## amorphous SiO2 surface with a coverage of 4.1 OH/nm², etch step (*O)3SiF + HCl(g) + NH3(g) → (*O)2SiClF + *OH + NH3(g) (HCl breaking the Si-O back bond, with NH3 as the proton's relay), central Si with r(Si–F) = 1.58 Å and r(Si–O) = 1.60, 1.61, 1.63 Å before reaction, scissile bond 1.63 Å, A_cell = 1.45 nm²
HSE06-D3(BJ)//r²SCAN+rVV10 results
remark: r2SCAN+rVV10 missed its lab check on barriers; a higher saddle may lie on the way; a proton is already shared or passed in the adsorbed state; one patch of a glass that a learned potential made; one site of one small amorphous model; the reference surface relaxed to a lower form; the saddle covers only a later part of the step; the surface is metastable, as it has a lower form
activation energy E_a with respect to the adsorbed reactant state: 1.53 eV